compound & symmetry & system & functional & remark & result \\
\hline
ordered Sr$_{0.7}$Ca$_{0.3}$(100) slab & P$\bar{1}$, #2 & 11.1 Å thick film & r²SCAN & doubtful & density of states within about 0.2 eV of the Fermi energy 1.362 states/eV per atom \\
Cs$_{3}$CoH$_{6}$ & Fm$\bar{3}$m, #225 & neutral hydrogen-site vacancy, 30-atom supercell, elemental reference states & vdW-DF2 & - & energy of formation 0.90 eV \\
V$_{2}$Sn(101) slab & I4/mmm, #139 & 9.1 Å thick film & PBEsol & - & density of states within about 0.2 eV of the Fermi energy 0.923 states/eV per atom; spin polarization around the Fermi energy 1.55 %; largest local spin magnetic moment μ$_{spin}$ 0.979 μB \\
BaGaSnH & P3m1 & (11-20) surface, 11.3 Å film & MS-B86bl & - & calculated bandgap 0.52 eV \\
Ni5Al & Cmmm & Au substituting for Ni (site 2 of 3), 1 in 30 & r²SCAN & - & unit cell dimension a 3.548 angstrom; lattice constant b 10.60 angstrom; unit-cell edge length c 3.518 angstrom; mean dopant-site bond length (CN = 12) 2.562 angstrom; volume change per atom 1.942 % \\
LaMoN$_{3}$ & P2$_{1}$/m, #11 & - & TM & doubtful & hole effective mass (harmonic mean over directions) 1.548 m0 \\
CdZn$_{2}$STe$_{2}$(11$\bar{2}$0) slab & P3m1, #156 & 8.5 Å thick film & PBEsol & - & VBM depth below vacuum 5.43 eV \\
Zr4CoAg & P4/mcc & (101) surface, 6.2 Å film & HSE06 & - & calculated bandgap 0.00 eV \\
Zr$_{3}$Ti$_{4}$N$_{7}$ & R$\bar{3}$m, #166 & carbon substituting for nitrogen (site 4 of 4), 14.3% C doping & r2SCAN+rVV10 & - & density of states within about 0.4 eV of the Fermi energy 0.354 states/eV per atom \\
Nb$_{15}$Rh & Pm$\bar{3}$m, #221 & tantalum substituting for niobium (site 4 of 4), site fraction 1/30 & PET-MAD-S 1.6 (machine-learned potential) & - & energy of substitution -0.03 eV \\
Li3TaNb2Co3Al3 & Imm2 & - & PBEsol & - & transverse sound velocity v$_{t}$ of the polycrystalline aggregate 3.848 km s⁻¹; θ$_{D}$ from elastic constants 542.9 K \\
Pb$_{5}$Sn$_{2}$S$_{7}$(001) slab & P$\bar{1}$, #2 & 9.2 Å thick film & r²SCAN & doubtful: it includes the strain energy of another functional's geometry & surface energy σ 0.20 J m⁻² \\
KLa$_{2}$TaO$_{6}$ & R3, #146 & neutral oxygen-site vacancy (4-fold site), 30-atom supercell, elemental reference states & r²SCAN & - & energy of formation 6.51 eV \\
Fe$_{6}$BSi$_{2}$ & P31m, #157 & neutral iron-site vacancy (14-fold site), cell size N$_{atoms}$ = 27 & HSE12 & - & density of states within about 0.4 eV of the Fermi energy 0.207 states/eV per atom; spin polarization around the Fermi energy -22.50 %; net spin magnetic moment per cell 41.49 μB; largest local spin magnetic moment μ$_{spin}$ 2.808 μB \\
Sr$_{2}$Mg$_{3}$Ag$_{2}$ & C2/m, #12 & aluminum substituting for magnesium (next to 4 Ag and 2 Mg), site fraction 1/12 & MS0 & doubtful: it includes the strain energy of another functional's geometry & energy of substitution -0.07 eV \\
Rh$_{2}$Ni(10$\bar{1}$0) slab & P$\bar{3}$m1, #164 & 4.6 Å thick film & PBEsol & - & work function 5.12 eV \\
HfCo$_{4}$As$_{2}$ & P4$_{2}$/mnm, #136 & silicon substituting for arsenic, site fraction 1/8 & r²SCAN & - & unit cell dimension a 6.995 angstrom; unit-cell edge length c 3.757 angstrom; mean dopant-site bond length (CN = 6) 2.314 angstrom; volume change per atom -0.850 % \\
TiIrCoAl & F-43m & Mn substituting for Ir, 1 in 8 & PBEsol & - & energy of substitution 1.06 eV \\
dihafnium sulfide & P6$_{3}$/mmc, #194 & palladium substituting for hafnium, 3.57% Pd doping & r²SCAN & - & density of states within about 0.4 eV of the Fermi energy 0.381 states/eV per atom \\
Pd$_{3}$Se$_{4}$ & C2/m, #12 & - & r²SCAN & - & mean Se–neighbor distance (4 nearest neighbors) 2.586 angstrom \\
CoIn5 & I4/mcm & (100) surface, 3.5 Å film & MS-B86bl & doubtful & density of states within about 0.4 eV of the Fermi energy 0.600 states/eV per atom \\
CaPtSi(010) slab & Pnma, #62 & 8.7 Å thick film & HSE06 & - & density of states within about 0.2 eV of the Fermi energy 0.333 states/eV per atom \\
SrCaCoMoO6 & I-4 & - & PBEsol & - & density of states within about 0.4 eV of the Fermi energy 0.354 states/eV per atom; largest local spin magnetic moment μ$_{spin}$ 2.556 μB \\
Ba5SSe4 & Immm & (100) surface, 9.2 Å film & r²SCAN & - & CBM depth below vacuum 1.73 eV \\